DFT results

PBEsol on r²SCAN+rVV10 geometries predicts that a free-standing (110) film of 8 cation layers cut from monoclinic (P21/c) ZrO2 (with 2 H2O taken up on each face per 39 Å² cell) (remark: the same calculation in r2SCAN+rVV10 missed its lab check) has an E_surf (mean of both faces, relative to the crystal and free H2O at 0 K) of 0.11 J/m² and an adsorption energy per H2O relative to the bare film (negative if favorable) of -1.513 eV.